Simulation summary

r²SCAN ΔSCF predicts that the Ti interstitial in baddeleyite-type hafnium oxide (charge +2, atom: O with 1 Ti at 1.93 Å and 3 Hf at 2.16 to 2.25 Å, 1.9 Å from the defect) (remark: such values missed their lab check; the ground state's spin is unsure) has an oxygen 1s core-electron binding energy minus its value at the same site in the defect-free lattice of 1.05 eV, an O 1s binding energy minus its site-averaged value in the defect-free lattice of 0.81 eV, an O 1s initial-state CLS vs. the equivalent site in defect-free bulk of 1.18 eV and a screening contribution to the O 1s binding-energy shift with respect to the corresponding site in the pristine crystal of -0.13 eV.
r2SCAN meta-GGA predicts that the O–O complex (O_{N}–O_{i}) in beta-silicon nitride (P63/m) (charge -1, Cs symmetry, atom: the defect's O with the longer distance to its nearest Si, with 2 Si as neighbours) (remark: the structure may be metastable in r2SCAN) has an on-site force constant along the stiffest axis (all other atoms fixed) of 44.9 eV/Å², an intermediate principal value of the onsite force-constant tensor Φii (all other atoms clamped) of 16.0 eV/Å² and an on-site force constant along the softest direction (all other atoms fixed) of 7.74 eV/Å².
ωB97M-V/C-PCM//B3LYP-D4 gives the aqueous cleavage of the Si-O bond of Si-OH at a corner of the cage Si4O6, whose other corners bear H (a cluster model of SiO2) by HF with H3O⁺ (with 3 extra water molecules treated explicitly, 1 mol L⁻¹ preassembled etchant, via an associative pathway) (remark: this method missed its lab check) a free energy of activation ΔG_act (25 °C, max. rise from reactants or any prior minimum) of 67.0 kJ mol⁻¹ and a log10 of the Eyring rate constant per bond (s⁻¹) at 25 °C and 1 M preassociated etchant of 1.1.
r²SCAN molecular dynamics predicts that the recoil ejection of Br from the surface of HBr/Si(100) at a coverage of 1.7 HBr per nm² (starting from the clean p(2×2) buckled-dimer surface) (outermost Br atom with 1 Br-Si bond to the surface, 5.03 eV recoil along the outward surface normal, 1.18 nm² cell, 0 K, single trajectory) has a restoring force F acting on the recoiling Br atom at 16.19 fs of 2.21 eV/Å, a restoring force F acting on the recoiling Br atom at 31.59 fs of 2.18 eV/Å, a restoring force F acting on the recoiling Br atom at 51.39 fs of 1.85 eV/Å, a restoring force F acting on the recoiling Br atom at 77.79 fs of 1.28 eV/Å, a restoring force F acting on the recoiling Br atom at 106.39 fs of 0.57 eV/Å and a restoring force F acting on the recoiling Br atom at 141.59 fs of 0.24 eV/Å.